Crystal; Case; Theory; Remark; Result
hydrogen-free a-SiOC containing 9 at.% carbon (Si42C10O64 cell); one H2 molecule, at one cell's bottleneck, in a ring of 9 Si and 9 O atoms, centred 2.41 Å from the nearest atom of the undisturbed glass, closest contact H to O 2.11 Å; PBE0-D3(BJ) on r²SCAN+rVV10 geometries; "not checked against measurements; the glass is a bond-switching model"; "gas permeation barrier, taken as the maximum insertion energy along the easiest path through the glass with respect to the free gas 0.05 eV; Ea for diffusion (highest transition state on the easiest route through the glass vs. the most stable site) 0.20 eV"
fluorosilicate glass (SiOF) with 7% F (modelled as Si36F8O68); one NO molecule; rev-vdW-DF2 on r²SCAN+rVV10 geometries; "not checked against measurements; the glass is a bond-switching model; the search can miss sites where the gas takes an electron or reacts; in some cells a lower path may be missing"; "5-cell median of the bottleneck energy on the easiest permeation path through the glass, relative to the permeant in vacuum 0.42 eV; 5-cell median of the bottleneck energy on the easiest diffusion path through the glass, relative to the most stable site 0.69 eV"
SiO2 in a low-density amorphous state; one H2O molecule, at one cell's bottleneck, centred 3.02 Å from the nearest atom of the undisturbed glass, closest contact H to O 2.19 Å; PBE0-D3(BJ) on r²SCAN+rVV10 geometries; "not checked against measurements; the glass is a bond-switching model; what the saddle joins is unconfirmed; a lower path may be missing; the top is approximate, as no saddle converged"; "gas permeation barrier, taken as the maximum insertion energy along the easiest path through the glass with respect to the free gas -0.26 eV; Ea for diffusion (highest transition state on the easiest route through the glass vs. the most stable site) 0.13 eV"
a-SiOCN containing 11 at.% H (Si40O40N18C10H14 cell); one Kr atom, at one cell's bottleneck, in a ring of 8 Si, 1 C, 2 N and 5 O atoms, centred 2.12 Å from the nearest atom of the undisturbed glass, closest contact Kr to H 2.40 Å; PBE0-D3(BJ) on r²SCAN+rVV10 geometries; "not checked against measurements; the glass is a bond-switching model"; "gas permeation barrier, taken as the maximum insertion energy along the easiest path through the glass with respect to the free gas 0.80 eV; Ea for diffusion (highest transition state on the easiest route through the glass vs. the most stable site) 1.07 eV"
amorphous organosilicate dielectric (SiCOH) with a CH2 bridge fraction of 0.25 (model composition Si32C16O48H32); one H2O molecule, at one cell's bottleneck, centred 1.75 Å from the nearest atom of the undisturbed glass, closest contact H to O 1.89 Å; r²SCAN+rVV10; "not checked against measurements; the glass is a bond-switching model"; "gas permeation barrier, taken as the maximum insertion energy along the easiest path through the glass with respect to the free gas -0.19 eV; Ea for diffusion (highest transition state on the easiest route through the glass vs. the most stable site) 0.40 eV; permeation-barrier zero-point correction ΔE_ZPE 0.08 eV"
porous OSG (SiCOH) with CH3/Si = 2/3 (Si27C18O45H54 cell); one HF molecule, at one cell's bottleneck, centred 2.26 Å from the nearest atom of the undisturbed glass, closest contact H to H 2.10 Å; r²SCAN on r²SCAN+rVV10 geometries; "not checked against measurements; the glass is a bond-switching model; one of the path's saddles is unconfirmed, so the barrier may be too low; a lower path may be missing"; "gas permeation barrier, taken as the maximum insertion energy along the easiest path through the glass with respect to the free gas -0.19 eV; Ea for diffusion (highest transition state on the easiest route through the glass vs. the most stable site) 0.25 eV"
Si4O5N2 glass; one CO molecule, at one cell's bottleneck, in a ring of 6 Si, 1 N and 5 O atoms, centred 1.98 Å from the nearest atom of the undisturbed glass, closest contact C to O 2.39 Å; r²SCAN+rVV10; "not checked against measurements; a learned potential made the glass; for the intact gas, which may also react with the glass"; "gas permeation barrier, taken as the maximum insertion energy along the easiest path through the glass with respect to the free gas 1.54 eV; permeation-barrier zero-point correction ΔE_ZPE 0.07 eV"
amorphous Si36N22C28H54 (SiCN:H, [H] = 39 at.%); one NH3 molecule; rev-vdW-DF2 on r²SCAN+rVV10 geometries; "not checked against measurements; the glass is a bond-switching model; in some cells a lower path may be missing"; "5-cell median of the bottleneck energy on the easiest permeation path through the glass, relative to the permeant in vacuum 0.30 eV; 5-cell median of the bottleneck energy on the easiest diffusion path through the glass, relative to the most stable site 0.98 eV"
hydrogenated amorphous silicon carbide (SiC:H) with 42% H (modelled as Si40C44H60); one Ne atom, at one cell's bottleneck, in a ring of 9 Si and 9 C atoms, centred 1.67 Å from the nearest atom of the undisturbed glass, closest contact Ne to H 2.05 Å; r²SCAN on r²SCAN+rVV10 geometries; "not checked against measurements; the glass is a bond-switching model"; "gas permeation barrier, taken as the maximum insertion energy along the easiest path through the glass with respect to the free gas 1.00 eV; Ea for diffusion (highest transition state on the easiest route through the glass vs. the most stable site) 1.06 eV"
HfSiO4 glass; one He atom, at one cell's bottleneck, in a ring of 4 Hf, 2 Si and 6 O atoms, centred 2 Å from the nearest atom of the undisturbed glass, closest contact He to O 2.29 Å; r²SCAN+rVV10; "not checked against measurements; a learned potential made the glass"; "gas permeation barrier, taken as the maximum insertion energy along the easiest path through the glass with respect to the free gas 0.29 eV; Ea for diffusion (highest transition state on the easiest route through the glass vs. the most stable site) 0.34 eV; permeation-barrier zero-point correction ΔE_ZPE 0.05 eV"
H12Si108 model of a-Si:H with 10% H; one CH4 molecule, at one cell's bottleneck, in a ring of 11 Si atoms, centred 0.84 Å from the nearest atom of the undisturbed glass, closest contact H to H 1.86 Å; r²SCAN+rVV10; "not checked against measurements; a learned potential made the glass"; "gas permeation barrier, taken as the maximum insertion energy along the easiest path through the glass with respect to the free gas 3.43 eV; Ea for diffusion (highest transition state on the easiest route through the glass vs. the most stable site) 2.70 eV; permeation-barrier zero-point correction ΔE_ZPE 0.10 eV"
OH-containing amorphous SiO2 (OH/Si molar ratio 1/6, cell composition Si36O75H6); one N2 molecule, at one cell's bottleneck, centred 2.33 Å from the nearest atom of the undisturbed glass, closest contact N to O 2.66 Å; PBE0-D3(BJ) on r²SCAN+rVV10 geometries; "not checked against measurements; the glass is a bond-switching model"; "gas permeation barrier, taken as the maximum insertion energy along the easiest path through the glass with respect to the free gas 0.36 eV; Ea for diffusion (highest transition state on the easiest route through the glass vs. the most stable site) 0.67 eV"
amorphous Si2N2O; one H2 molecule; r²SCAN+rVV10; "not checked against measurements; a learned potential made the glass"; "5-cell median of the bottleneck energy on the easiest permeation path through the glass, relative to the permeant in vacuum 1.17 eV; ZPE-corrected permeation barrier (highest point on the lowest-barrier path through the glass, relative to the free gas, median of 5 cells) 1.36 eV; 5-cell median of the bottleneck energy on the easiest diffusion path through the glass, relative to the most stable site 1.25 eV; median ZPE-corrected diffusion barrier over 5 cells, from the most stable site to the highest point of the easiest path through the amorphous network 1.37 eV"
phosphosilicate glass with one P to eight Si (modelled as Si32P4O74); one H2 molecule, at one cell's bottleneck, in a ring of 7 Si, 1 P and 8 O atoms, centred 2.16 Å from the nearest atom of the undisturbed glass, closest contact H to O 2.18 Å; r²SCAN+rVV10; "not checked against measurements; the glass is a bond-switching model"; "gas permeation barrier, taken as the maximum insertion energy along the easiest path through the glass with respect to the free gas 0.35 eV; Ea for diffusion (highest transition state on the easiest route through the glass vs. the most stable site) 0.48 eV; permeation-barrier zero-point correction ΔE_ZPE 0.12 eV"
carbon-doped oxide (SiCOH) with one CH3 per Si (amorphous Si22C22O33H66 model); one HCl molecule; r²SCAN+rVV10; "not checked against measurements; the glass is a bond-switching model; in some cells a lower path may be missing, or the top is approximate, as no saddle converged, or one of the path's saddles is unconfirmed, so the barrier may be too low"; "5-cell median of the bottleneck energy on the easiest permeation path through the glass, relative to the permeant in vacuum 0.03 eV; ZPE-corrected permeation barrier (highest point on the lowest-barrier path through the glass, relative to the free gas, median of 5 cells) 0.08 eV; 5-cell median of the bottleneck energy on the easiest diffusion path through the glass, relative to the most stable site 0.51 eV; median ZPE-corrected diffusion barrier over 5 cells, from the most stable site to the highest point of the easiest path through the amorphous network 0.51 eV"
Si28B6P4O75 model of BPSG with three B and two P for every 14 Si; one triplet O2 molecule, at one cell's bottleneck, in a ring of 9 Si, 2 B and 11 O atoms, centred 2.05 Å from the nearest atom of the undisturbed glass, closest contact O to B 2.48 Å; PBE0-D3(BJ) on r²SCAN+rVV10 geometries; "not checked against measurements; the glass is a bond-switching model; the search can miss sites where the gas takes an electron or reacts"; "gas permeation barrier, taken as the maximum insertion energy along the easiest path through the glass with respect to the free gas 0.88 eV; Ea for diffusion (highest transition state on the easiest route through the glass vs. the most stable site) 1.04 eV"